DFT results

compound & space group & system & method & distance from Li to P (the 4 nearest P) [Å] & stretching force constant between Li and P (the 4 nearest P) [eV/Å²] & distance from Li to In (the 6 nearest In) [Å] & stretching force constant between Li and In (the 6 nearest In) [eV/Å²] \\
\hline
zinc-blende InP & F-43m & interstitial Li, charge +1 & HSE06 hybrid DFT & 2.55 & 1.1 & 3.04 & 1.0 \\